compound, space group, functional, formation enthalpy [eV/atom]
YCuAl4Ge2, R-3m, GGA-PBEsol, -0.38